Computed values

crystal & system & method & remark & log10 of the forward rate constant in s⁻¹ (200 °C) & log10 of the forward rate constant in s⁻¹ (300 °C) & log10 of the forward rate constant in s⁻¹ (400 °C) \\
\hline
reaction Ir(MeCp)(cod)* → Ir(cyclo[C(CH2)CHCHCHCH])(cod)* + H* on Ir(211) precovered with 1.1 (MeCp) per nm² & 1.82 nm² cell, cod: 1,5-cyclooctadiene & harmonic transition-state theory on r²SCAN+rVV10//rev-vdW-DF2 & the same calculation in rev-vdW-DF2 missed its lab check on clean surfaces' barriers; an adsorbate's ring lies on the surface, and has nearly left its metal; may be too fast, as any rise to the separated fragments isn't counted & 11.5 & 11.7 & 11.8 \\